First-principles data

Within r²SCAN, Fe4Pd5 [I4/mmm, #139] is found to have a ΔH_f of -0.09 eV atom⁻¹. Within r²SCAN, NiIr3 [I4/mmm, #139] is found to have a ΔH_f of 0.01 eV atom⁻¹. Tl4V2O7 (thallium pyrovanadate) [P-3m1, #164] was studied in HSE, where its ΔH_f equals -1.73 eV atom⁻¹. Within r²SCAN, DyGa3 [Pm-3m, #221] is found to have a ΔH_f of -0.56 eV atom⁻¹. YRh2Si [P63/mmc, #194] was studied in r²SCAN, where its ΔH_f equals -1.08 eV atom⁻¹. Ba2CuGeSi2 [Fmmm, #69] was studied in r2SCAN+rVV10, where its ΔH_f equals -0.55 eV atom⁻¹. Within HSE, Li2SnTeO6 [Pnn2, #34] is found to have a ΔH_f of -1.61 eV atom⁻¹. Ta2Sb4O11 [P-1, #2] was studied in r²SCAN, where its ΔH_f equals -2.08 eV atom⁻¹. Within r²SCAN, BaLaO [P4/nmm, #129] is found to have a ΔH_f of -2.03 eV atom⁻¹. Within HSE, NdAgOS [P4/nmm] is found to have a ΔH_f of -2.04 eV atom⁻¹. Within HSE, Tm5Pt2Te2 [Cmcm, #63] is found to have a ΔH_f of -1.30 eV atom⁻¹. Within r2SCAN+rVV10, AgZnGaTe3 [Cm, #8] is found to have a ΔH_f of -0.36 eV atom⁻¹.